When GeSc2Se2Te2 (Imm2, No. 44) ((001) biaxial strain, ε = -2%) is calculated with DFT-r2SCAN, the calculated band gap is 0.28 eV.
We ran DFT-PBE on CNTiW (Cm, No. 8) (at the lattice parameters of TiNbCN) and found that its density of states within about 0.4 eV of the Fermi level is 0.416 states/eV per atom.
We ran DFT-r2SCAN on cubic Laves phase lanthanum dialuminide (Fd-3m, No. 227) (at 6 GPa) and found that its density of states within about 0.2 eV of the Fermi level is 0.527 states/eV per atom.
We ran DFT-PBE on Ti2AlN (P63/mmc) (-1.6% biaxial strain in the (0001) plane) and found that its density of states within about 0.2 eV of the Fermi level is 0.465 states/eV per atom, its energy relative to the unstrained cell is 7.151 meV/atom and its mean in-plane stress, positive in tension is -5.544 GPa.
We ran PBE0 on zirconium tetrachloride (ZrCl4) (P2/c, No. 13) (at the lattice parameters of SnCl4) and found that its calculated smallest direct gap is 5.609 eV.
When an atomically thin sheet of InSbSeTe2 is calculated with DFT-PBEsol (remark: doubtful), the ionization energy is 4.81 eV.
We ran DFT-PBEsol on thallium osmium bromide (Tl2OsBr6) (Fm-3m, No. 225) (at the lattice parameters of K2OsBr6) and found that its calculated band gap is 0.00 eV.
When alumina (Al2O3) (R3m, No. 160) (ε_[0001] = +2.4%, uniaxial) is calculated with DFT-PBE, the lattice constant a is 3.024 Å, the lattice constant c is 17.92 Å, the density is 3.579 g/cm³, the mean distance to the nearest neighbour is 1.888 Å, the shortest distance from Al to its first shell of neighbours is 1.747 Å and the longest distance from Al to its first shell of neighbours is 2.047 Å. In experiments on unstrained Al2O3 (phase not stated), the density is 3.97 g/cm³ (298 K, fiber).